Q: What does r²SCAN+rVV10 give for orthorhombic Cd(OH)F in Pnma, orthorhombic?
A: The vertical energy gap from the conduction band edge to the next band up is 2.15 eV, the minimum VB1–VB2 splitting over states near the VBM is 0.00 eV, the hole effective mass in the lightest direction is 0.70 mₑ, the effective hole mass m_h* along the direction of largest mass is 41.27 mₑ, the depth of the highest opposite-spin valence state below the valence band maximum is 0.00 eV and the vertical energy spacing from the valence band edge to the next band below is 0.04 eV.

Task: estimate the r²SCAN+rVV10 result for orthorhombic Sc2TeSe2 in Fddd, orthorhombic.
Answer: calculated E_g (direct) 0.34 eV

Task: estimate the r2SCAN result for cubic Na3B3C20 in Pm-3n, cubic.
Answer: vertical energy gap from the conduction band edge to the next band up 0.16 eV, minimum VB1–VB2 splitting over states near the VBM 0.00 eV, hole effective mass in the lightest direction 1.41 mₑ, effective hole mass m_h* along the direction of largest mass 1.41 mₑ, depth of the highest opposite-spin valence state below the valence band maximum 0.00 eV and vertical energy spacing from the valence band edge to the next band below 0.21 eV

Task: estimate the r²SCAN+U result for triclinic Sc7V9O24 in P1, triclinic (remark: the magnetic order is undecided).
Answer: largest local moment 1.57 μB, μ_0M_s 0.47 T and E(lowest non-FM order) − E(FM) 0.0 meV per magnetic atom

Q: What does PBEsol give for LiAl7O2N6 in P2/m?
A: The compression modulus is 162 GPa.

Q: What does PBEsol give for the (110) tetragonal Fe4Ni5Al10 surface in I4/m, tetragonal (non-spin-polarized)?
A: The E_vac − E_F is 4.4 eV.

Task: estimate the HSE06 result for LuScO3 in P63cm.
Answer: calculated E_g (direct) 4.72 eV

Q: What does r²SCAN+rVV10 give for Ti3Nb2WO14 in C2/m?
A: The calculated energy gap is 1.7 eV.

Task: estimate the B3LYP result for CaCd11Zn11BeO24 in P1.
Answer: mean atomic volume 14 Å³ per atom

In the lab, ZnS (zincblende, F-43m) shows a formation enthalpy of -206 kJ/mol, or -1.068 eV/atom (298.15 K).
Q: What does r2SCAN give for rhombohedral ZnS in R3m, rhombohedral?
A: The formation energy from the elements is -1.0 eV per atom.

Q: What does r²SCAN+U give for Na3MoO5 in P4/nmm?
A: The mean atomic volume is 15 Å³ per atom.

Q: What does r2SCAN give for Cs2GeSe3 in C2/m?
A: The magnetization M is 0.0 Bohr magnetons per atom.

Task: estimate the the study of adsorption in HSE06+D4 (starting from r²SCAN's structures) result for the (100) chalcopyrite BeSiAs2 surface (slab: large).
Answer: ΔE_ads(CO) at the HSE06-D4 level -1.18 eV

Task: estimate the r2SCAN result for Hf4Mo4B16H in P3m1.
Answer: mean atomic volume 9 Å³ per atom

Task: estimate the r2SCAN result for the (112) surface of ThOs2P2 in P4/nmm.
Answer: E_vac − E_F 4.1 eV

Q: What does PBEsol give for orthorhombic Mo2N3 in Cmcm, orthorhombic?
A: The magnetization M is 0.0 Bohr magnetons per atom.

Q: What does r²SCAN+rVV10 give for Cs6O3Te2 in Pm-3m?
A: The compression modulus is 21 GPa.

Q: What does r2SCAN give for the (0001) trigonal Hf9SbTe17 surface in P3m1, trigonal?
A: The E_surf is 0.0 J m-2.

Q: What does r²SCAN+U give for triclinic NiCr2O7 in P-1, triclinic?
A: The D_calc is 2.78 g/cm^3 and the ΔE vs. competing phases is 32 meV atom⁻¹.

Q: What does r²SCAN+rVV10 give for CsLiAl2Te2S2 in C2/m?
A: The D_calc is 3.61 g/cm^3 and the cohesive energy of the solid is 3.80 eV per atom.

Q: What does HSE06 give for monoclinic ZnSnF4 in C2/c, monoclinic?
A: The calculated energy gap is 4.1 eV.

Task: estimate the r2SCAN result for the (001) tetragonal WIr8Hg surface in I4/mmm, tetragonal.
Answer: E_surf 1.1 J m-2

Q: What does HSE06 give for tetragonal AgPH2 in I422, tetragonal?
A: The calculated energy gap is 2.2 eV.

Task: estimate the r2SCAN result for triclinic AgCr2F7 in P-1, triclinic.
Answer: mean atomic volume 14 Å³ per atom

Task: estimate the HSE06 result for tetragonal Ca3CdO4 in I4/mmm, tetragonal.
Answer: calculated E_g (direct) 4.15 eV and calculated band gap with SOC 3.28 eV

Q: What does r²SCAN+rVV10 give for rhombohedral CdGaSbTe in R3m, rhombohedral?
A: The magnetization M is 0.0 Bohr magnetons per atom.

Task: estimate the r2SCAN result for orthorhombic LaTiNbO6 in P212121, orthorhombic.
Answer: mean atomic volume 13 Å³ per atom

Q: What does r2SCAN give for tetragonal V8Si9As7 in P4mm, tetragonal?
A: The D_calc is 5.79 g/cm^3, the ΔE vs. competing phases is 30 meV atom⁻¹, the cohesive energy of the solid is 4.58 eV per atom and the DOS at E_F is 0.28 per eV per atom.

Task: estimate the HSE06 result for cubic Sn(SeO3)2 in Pa-3, cubic.
Answer: calculated energy gap 4.7 eV

Task: estimate the r²SCAN+rVV10 result for the (310) monoclinic In3AsTe3 surface in Cm, monoclinic.
Answer: E_surf 0.5 J m-2

Task: estimate the PBEsol ΔSCF result for BaSrLaAlO5 in Ima2.
Answer: Stokes shift of the Ce³⁺ emission 0.31 eV

Q: What does r2SCAN give for monoclinic B9C2N9 in Pm, monoclinic?
A: The magnetization M is 0.0 Bohr magnetons per atom.